crystal & space group & system & theory & remark & result \\
\hline
the second transition state in the aqueous cleavage of the Si-N bond of Si(NHSiH3)2F-NHSiH3 (a cluster model of silicon nitride) by HF2⁻ & - & 3 further explicit waters, etchant at 1 mol/L, associative path; at this point: 2 H transfers & B3LYP-D4/C-PCM & - & Si-N distance (bond to the leaving group) 1.818 Å; magnitude of the imaginary frequency 1003 cm-1 \\
isolated O⁰–Ag⁰ atom pair & - & lowest electronic state found & scalar-relativistic r2SCAN & - & energy of the next electron configuration found above the lowest (1.6 Å apart) 0.54 eV; energy of the next electron configuration found above the lowest (1.8 Å apart) 0.91 eV \\
an extra Mo atom in amorphous Ta2N & - & relaxed from the largest voids, mean over sites & PBEsol on r2SCAN geometries & not checked against measurements; a learned potential made the glass & solution energy (against bulk Mo) 0.37 eV \\
isolated H⁰–K⁰ atom pair & - & lowest electronic state found, classical scattering by the repulsive part of the potential, by centre-of-mass energy & scalar-relativistic LDA & not checked against measurements & momentum-transfer cross section (at 100 eV) 0.826 Å²; momentum-transfer cross section (at 300 eV) 0.342 Å²; momentum-transfer cross section (at 1000 eV) 0.0965 Å²; momentum-transfer cross section (at 3000 eV) 0.0251 Å² \\
N on O's site with added F near the interface of amorphous SiO$_2$ on amorphous InGaZnO$_4$ (model 2) & - & 1.5 Å into the amorphous InGaZnO4 from interface 1 & TASK & one site in one model; includes a wider rearrangement of the stack; the same calculation in HSE06 missed its lab check & transition level above valence band of amorphous InGaZnO4 (+2/0) 1.03 eV \\
gas-phase ligand exchange IrCp(CO)2 + AlCl3 → IrCl(CO)2 + AlCpCl2 & - & - & r2SCAN-D4 on a saddle from the learned potential OrbMol-v2 & not checked against measurements; DFT didn't confirm this saddle & transition-state electronic energy relative to the separated reactants (singlet path, step 1 of 2) 27.4 kJ/mol \\
CH$_2$NH* on TiSi$_2$(131) (C54 phase, Si/Ti termination, cell with a < b < c) & - & - & r2SCAN+rVV10//rev-vdW-DF2 & the same calculation in rev-vdW-DF2 missed its lab check on binding energies & harmonic free energy of adsorption at 10 Pa (200 °C) -1.06 eV; harmonic free energy of adsorption at 10 Pa (300 °C) -0.78 eV; harmonic free energy of adsorption at 10 Pa (400 °C) -0.51 eV \\
(2×1) reconstruction of clean Si(001) & - & band of the rock of GeH3 bonded to Ge (2 modes per cell) at the reacting site after the step GeH4(g) → GeH3* + H* (at neighbouring atoms of two dimers in one row (bare Ge and bare Ge)), 2.4 nm² cell & r2SCAN+rVV10 & not checked against measurements; this method's intensities are noisy on Si and Ge, and weak ones by twofold or more; the product may have lower forms & infrared intensity (per cell, field normal to the surface) 0.1 km/mol \\
β-silicon nitride & P6$_3$/m & N-site S (S$_\text{N}$), charge -2, spin 1/2, on the N site with 3 Si at a mean 1.74 Å, about C1 symmetry, nucleus: Si with 4 N at 1.70 to 1.75 Å, 5.49 Å from the atom with the most spin & r2SCAN on HSE06 geometries & this charge is never the stable one & net spin on the atom (in its Voronoi cell) 0.006 electrons \\
amorphous In-Ga-Zn oxide (In:Ga:Zn = 3:1:1) & - & O atom (neighbours Ga at 1.91 Å (which has 5 O), Ga at 2.08 Å (5 O), In at 2.18 Å (6 O), In at 2.19 Å (6 O)), defect-free, quenched sample 1, 1 eV broadening, energy scale calibrated to ZnO's measured peak & LAK with a full core hole on r2SCAN geometries & not checked against measurements; a learned potential made the glass & peak cross-section of the O K-edge absorption (1st of 2 peaks) 1.21 Mb; peak cross-section of the O K-edge absorption (2nd of 2 peaks) 1.00 Mb \\
amorphous InGaZnO4 (cooled at 3 K/ps) & - & O vacancy (charge +1; the missing O was bonded to 3 Ga; nearest metals Ga at 1.8 Å, Ga at 2.0 Å, Ga at 2.4 Å, Ga at 2.8 Å and Zn at 3.4 Å) & HSE06 on r2SCAN geometries & not checked against measurements; a learned potential made the glass; this form is never the stable one in HSE06 & standard deviation of the whole ESR pattern from In, Ga and H hyperfine splittings 62.3 mT; standard deviation of the whole ESR pattern from In, Ga and H hyperfine splittings (without the nucleus that adds most) 9.3 mT; participation ratio of the spin (as a share of a cell of about 170 atoms) 0.043 \\
HF on I/Ru(0001) at an I precoverage of 5.9 atoms/nm² & - & 1.02 nm² cell & r2SCAN+rVV10//rev-vdW-DF2 & the same calculation in rev-vdW-DF2 missed its lab check on clean surfaces & adsorption energy (negative if bound) -0.49 eV; change in adsorption energy from the clean surface (positive if weaker) -0.17 eV \\
Mo(110) with 5.4 Cl/nm² on the terrace & - & etch step *MoCl3 + *Cl → MoCl4(g) (the Mo is an adatom, and takes Cl from the terrace), 1.12 nm² cell & rev-vdW-DF2//r2SCAN+rVV10 & not checked against measurements; the open-shell product is less sure & reaction energy (to the separated products) 4.61 eV; desorption energy of the gaseous product (from its lowest adsorbed form found) 5.21 eV \\
monoclinic CuAl & C2/m & Cu-site Ni (Ni$_\text{Cu}$), the 2a Cu site, cell with β = 125° & GGA-PBEsol & not checked against measurements & formation energy relative to that of Ni's most stable site (extreme Cu-rich limit, where a native defect costs no energy) 0.13 eV; formation energy relative to that of Ni's most stable site (extreme Al-rich limit, where a native defect costs no energy) 0.13 eV; formation energy relative to that of Ni's most stable site (chemical potentials midway between their two extremes) 0.13 eV \\
the gas-phase reaction [InH2(SMe)]2 → 2 InH2(SMe) & - & - & PBE0-D3(BJ) & not checked against measurements & dissociation enthalpy at 298 K 162.0 kJ/mol; reaction entropy at 298 K and 1 bar 191 J/(mol K) \\
aqueous conversion of [Cr(HO2)(OH)(H2O)4]⁺ (octahedral, quartet, ligand bound by 1 O, protonated at O) to [Cr(O2)(H2O)4]⁺ (octahedral, quartet, ligand bound by 2 O) & - & balanced by liquid water; ligand, in any protonation state: peroxide & r2SCAN-D4/SMD//B3LYP-D4 with no outer waters & not checked against measurements & standard Gibbs energy change at 25 °C 7.4 kJ/mol \\
amorphous In-Ga-Zn-O (In:Ga:Zn = 2:2:1) & - & O atom (of a hydroxyl; neighbours Zn at 1.92 Å (which has 4 O), In at 2.06 Å (5 O); H at 0.991 Å; 0.99 Å from the defect) at interstitial H (charge -1; as a hydroxyl; nearest metals Zn at 2.4 Å, Ga at 2.5 Å, In at 2.5 Å, In at 3.0 Å and Ga at 3.2 Å) & r2SCAN ΔSCF & a learned potential made the glass; it may ionize in a larger cell; metals trap two of the electrons, and in HSE06 such forms are almost never as stable as charge +1; without the cell's charged background, about 0.2 eV higher per unit of positive charge & core-level O 1s binding-energy shift (relative to its element's mean in the defect-free film) 0.88 eV \\
reaction Mo(N(CH3)2)* → Mo(CH3NCH2)* + H* on Si-terminated tetragonal MoSi2(112) & - & - & harmonic transition-state theory on r2SCAN+rVV10//rev-vdW-DF2 & the same calculation in rev-vdW-DF2 missed its lab check on barriers; the barrier may be too low, as DFT didn't follow the whole path & log10 of the forward rate constant in s⁻¹ (200 °C) 8.6; log10 of the forward rate constant in s⁻¹ (300 °C) 9.3; log10 of the forward rate constant in s⁻¹ (400 °C) 9.8; log10 of the backward rate constant in s⁻¹ (300 °C, per site at unit coverages) 6.5 \\
WOBr$_4$(a) → WOBr$_3$(a) + Br(a) on the W(110) facet & - & - & RPBE//rev-vdW-DF2 & no saddle, as the path falls straight to the products; a reactant or product has no intact minimum & energy of the proposed path's top relative to the gas-phase reactant -3.34 eV \\
reaction Ru(C6H6)(chd)(g) + 3 [Al(N(CH3)2)3]2(g) → RuAl6(s) + chd(g) + C6H6(g) + 17/2 HN(CH3)2(g) + 19/2 CH3NCH2(g) + 1/2 H2(g) & - & chd: 1,3-cyclohexadiene & ωB97M(2) with measured sublimation enthalpies and rev-vdW-DF2's formation energy of the solid & the same calculation in ωB97M-V missed its lab check & reaction enthalpy at 298 K 19.89 eV \\
amorphous In-Ga-Zn oxide (In:Ga:Zn = 3:1:2) & - & In atom (bonded to 5 O; 2.83 Å from the defect) at interstitial H (charge -1; as H on metal; nearest metals Zn at 1.8 Å, In at 1.9 Å, In at 2.8 Å, Zn at 3.1 Å and Ga at 3.3 Å) & r²SCAN & not checked against measurements; a learned potential made the glass; usually not the lowest form at this charge; without the cell's charged background, about 0.2 eV higher per unit of positive charge; with the core hole its sign may differ & initial-state In 1s binding-energy shift (relative to its element's mean in the defect-free film) -0.09 eV; initial-state In 1s binding-energy shift (relative to the same atom without the defect) -0.09 eV \\
breaking of the Nb-O bond in a cluster model of Nb2O5, NbO(OH)2-ONbO(OH)2, on reaction with HF in the aqueous phase & - & plus 3 explicit H2O, etchant conc. 1 M, route beginning with attachment of the incoming group to the metal & ωB97M-V/C-PCM//B3LYP-D4 & this method missed its lab check; no saddle was found, so a constrained structure stands in for it; includes the metal's uptake of water; the metal may hold too few waters; forms with a further bridge, which can be much lower, were left out & Gibbs energy of the second transition state relative to the separated reactants (Nb-O breaks, 25 °C) -23.1 kJ/mol \\
gaseous MoO(Me-amd)⁻ & - & anion of: (N,N'-dimethylacetamidinato)oxomolybdenum & ωB97M-V//ωB97X-D3(BJ) & a ground state's spin is unsure & ground-state spin multiplicity 3 \\
gas-phase dissociation IrCp(thf)⁻ (in loosely held pieces) → IrCp⁻ + THF & - & thf: tetrahydrofuran & ωB97M-V//ωB97X-D3(BJ) & not checked against measurements; a ground state's spin is unsure & dissociation energy at 0 K 0.34 eV \\
trigonal Pt$_2$Al$_3$ & P$\bar{3}$m1 & - & RPBE + defect scattering theory & not checked against measurements; spin-orbit coupling would change it & residual resistivity per at.% of excess Pt (dilute limit, with interstitial Pt as the compensating defect) 26.0 μΩ cm \\
gas-phase dissociative electron attachment e⁻ + GeH(OMe)3 → GeH(OMe)2⁻ + OCH3 & - & - & ωB97M-V//ωB97X-D3(BJ) & not checked against measurements & thermochemical threshold energy at 0 K 1.67 eV \\
reaction NbH3(cyclo[CCHCHCHCH])(Cp)* → NbH3(Cp)* + cyclo[CCHCHCHCH]* on Si-terminated NbSi2(10-12) & - & - & harmonic transition-state theory on optB88-vdW//rev-vdW-DF2 & the same calculation in rev-vdW-DF2 missed its lab check on barriers & log10 of the forward rate constant in s⁻¹ (200 °C) 2.1; log10 of the forward rate constant in s⁻¹ (300 °C) 4.2; log10 of the forward rate constant in s⁻¹ (400 °C) 5.7 \\
4H-silicon carbide & - & C-site F next to a Si vacancy (F$_\text{C}$–V$_\text{Si}$), 4H polytype, charge +2, spin 3/2, on the hexagonal site of Si and the quasi-cubic site of C, about Cs symmetry, nucleus: Si with 4 C at 1.84 to 1.89 Å, 1.84 Å from the atom with the most spin & HSE06 & a state with opposed spins is lower; not HSE06's ground state & net spin on the atom (in its Voronoi cell) 0.013 electrons; net s spin on the atom (in its PAW sphere) -0.004 electrons; net p spin on the atom (in its PAW sphere) -0.008 electrons; net d spin on the atom (in its PAW sphere) 0.013 electrons \\
perovskite SrTiO3 with 1 Zr for Ti in 4 formula units & - & (001) film at -2% biaxial strain, space group P4, pseudocubic axes a ≤ b & PBEsol on r2SCAN+rVV10 geometries & not checked against measurements; for one orientation of the dopants & mean Born effective charge of Sr along a 2.48 e; mean Born effective charge of Sr along b 2.48 e; mean Born effective charge of Sr along c 2.65 e; mean Born effective charge of Zr along a 6.50 e; mean Born effective charge of Zr along b 6.50 e; mean Born effective charge of Zr along c 6.35 e \\
a-SiO$_2$ functionalized with OH at 4.1 groups/nm² & - & Cl atom (in C3H8ClOSi; bonded to Si; accepting an H bond from O) of the adsorbed product of the step O-Si(nPr)Cl2* + H2O → O-Si(nPr)Cl(OH)* + HCl (earlier: Si(nPr)Cl3 binds at O-H and loses Cl as HCl), coverage 0.69 per nm² & r2SCAN ΔSCF on r2SCAN+rVV10 geometries & its lab check passed, but had no case like this; one small patch, and a learned potential made the glass; the surface is metastable, as it has a lower form; the product may have lower forms & core-level Cl 2p3/2 binding energy (from the vacuum level of the adsorbate-free surface, calibrated to one measured line) 205.58 eV \\
gallium zinc oxide (amorphous, 5 Ga per 1 Zn) & - & O atom (bonded to 3 Ga; 2.78 Å from the defect) at an O vacancy holding one H (charge -1; as H on metal; the missing O was bonded to 3 Ga; nearest metals Ga at 1.5 Å, Ga at 1.7 Å, Ga at 1.9 Å, Ga at 3.3 Å and Ga at 3.5 Å) & r²SCAN & such values missed their lab check; a learned potential made the glass; metals trap two of the electrons, and in HSE06 such forms are almost never as stable as charge +1 & quadrupole coupling C_Q of ¹⁷O 4.93 MHz; field-gradient asymmetry η 0.47 \\
the aqueous cleavage of the Ge-Ge bond of GeH(OH)2-GeH3 (a cluster model of germanium) by OH⁻ & - & 3 further explicit waters, etchant at 1 mol/L, associative path & ωB97M-V/SMD//B3LYP-D4 & this method missed its lab check; ωB97M-V's barriers for Ge and SiGe are far above those from measured etch rates & Gibbs energy barrier at 25 °C (largest rise from the reactants or any minimum reached first) 74.9 kJ/mol; log10 of the Eyring rate per bond in s⁻¹ (25 °C, 1 mol/L of etchant) -0.3; log10 of the second-order Eyring rate constant per bond in L mol⁻¹ s⁻¹ (25 °C, dilute limit) -0.3 \\